First-principles data

Ti2PdTe3Se3 (R3) was studied in vdW-DF3-opt2, where its atomic volume equals 24.3 Å³/atom.
Nb6RhPt (Pm-3) was studied in LAK, where its atomic volume equals 17.8 Å³/atom.